Calculated properties

When an isolated neutral Lu–Hg atom pair (lowest state found, classical two-body scattering using the repulsive portion of V(R), COM collision energy) is calculated with scalar-relativistic PBE0 (remark: not checked against measurements), the momentum-transfer cross section (at 100 eV) is 5.60 Å², the momentum-transfer cross section (at 300 eV) is 3.67 Å², the momentum-transfer cross section (at 1000 eV) is 2.19 Å² and the momentum-transfer cross section (at 3000 eV) is 1.29 Å².
When an isolated pair of neutral Hf and Hg atoms (lowest electronic state found, classical scattering by the repulsive part of the potential, by centre-of-mass energy) is calculated with scalar-relativistic r²SCAN (remark: not checked against measurements), the momentum-transfer cross section (at 100 eV) is 5.63 Å², the momentum-transfer cross section (at 300 eV) is 3.70 Å², the momentum-transfer cross section (at 1000 eV) is 2.21 Å² and the momentum-transfer cross section (at 3000 eV) is 1.30 Å².